amorphous InGaZnO4 (cooled at 3 K/ps), O atom (of a hydroxyl; neighbours Zn at 2.00 Å (which has 3 O), In at 2.08 Å (6 O); H at 0.967 Å; 0.97 Å from the defect) at interstitial H (charge -1; as a hydroxyl; nearest metals Zn at 2.5 Å, In at 2.5 Å, Zn at 2.5 Å, In at 2.6 Å and Zn at 2.6 Å)
functional: r²SCAN
remark: such values missed their lab check; a learned potential made the glass; it may ionize in a larger cell; metals trap two of the electrons, and in HSE06 such forms are almost never as stable as charge +1; includes a lasting rearrangement of the glass; the sign means little, as η is near 1
C_Q (e²qQ/h) of ¹⁷O: 6.54 MHz
quadrupolar asymmetry parameter ηQ: 0.95

amorphous In-Ga-Zn-O (In:Ga:Zn = 10:1:1), O atom (bonded to 1 In, 1 Ga and 1 Zn; 2.85 Å from the defect) at interstitial H (charge -1; as a hydroxyl; nearest metals Ga at 2.5 Å, In at 2.7 Å, In at 2.9 Å, In at 2.9 Å and In at 2.9 Å)
functional: LAK on r²SCAN geometries
remark: such values missed their lab check; a learned potential made the glass; metals trap two of the electrons, and in HSE06 such forms are almost never as stable as charge +1; the sign means little, as η is near 1
C_Q (e²qQ/h) of ¹⁷O: -3.83 MHz